Compound  Symmetry  Functional  Shear modulus [GPa]  Young's modulus [GPa]  experimental value
pyrite-type NiF2  -  r2SCAN+U  62  162  NiF2 (rutile, P42/mnm): shear modulus = 45.9 GPa (300 K, Hill average from single-crystal elastic constants, ultrasonic pulse)
Tl2BaSnTe4  I-42d, No. 122  r2SCAN+rVV10  11  30  -
LaMg2Pd  Cmcm, No. 63  r²SCAN  25  65  -
Na2GeBrCl3  Cm, No. 8  r2SCAN+rVV10  11  27  -
Ru6Ag7Ge2Si3  P4/mmm, No. 123  r²SCAN  59  157  -
CsNaCaI3Br  Pnma, No. 62  r²SCAN  6  16  -
B2 HfRu  -  r²SCAN  109  278  -
KPrSnTeSe2  P3m1, No. 156  r2SCAN+rVV10  21  52  -
Li6Mg2SnS6  R-3, No. 148  r²SCAN  33  83  -
Th2CBr2  R-3m, No. 166  r2SCAN+rVV10  22  56  -
MoAsTe2  P-3m1  r2SCAN+rVV10  27  65  -
ZrPt3  P63/mmc  r2SCAN+rVV10  100  265  -
V2CSb  P63/mmc, No. 194  r²SCAN  58  154  -
LuPd3Se4  Pm-3n  r²SCAN  18  50  -
MgSc5O8  R-3m  r²SCAN  61  162  -
tetragonal TlInSe2  -  r²SCAN  14  36  -
MoO2F  P4/mmm, No. 123  r2SCAN+rVV10  92  236  -
Hg2CdZnSeS3  Cm, No. 8  r2SCAN+rVV10  17  47  -
Sc2NbB5  Cmcm, No. 63  r²SCAN  209  476  -
Tl2SrTiSe4  P21212, No. 18  r2SCAN+rVV10  10  28  -
YAl(BO3)2  R-3, No. 148  r²SCAN  87  225  -
YRh(BO3)2  R32, No. 155  r²SCAN  74  194  -
Ca3SnTe4  Pm-3m, No. 221  r²SCAN  26  64  -
Ga3AlP4  P-43m  r²SCAN  56  139  -
PbAl2O4  Ama2, No. 40  r²SCAN  41.3  105  -
Ni3ZnN  Pm-3m  r²SCAN  76  204  -
PbTe2  I4/mcm, No. 140  r2SCAN+rVV10  18  46  -
Ni2Be2P  P-3m1, No. 164  r²SCAN  93  235  -
KAuAl2Te4  I41/acd  r²SCAN  10  25  -
Th2As3S  Pmma, No. 51  r2SCAN+rVV10  58  147  -
Ca3Cr2Si3O12  Ia-3d  r2SCAN+U  96  239  shear modulus = 92 GPa (uvarovite, garnet, single crystal, 298 K)
ScZrMo2C4  P-3m1, No. 164  PBEsol  157  398  -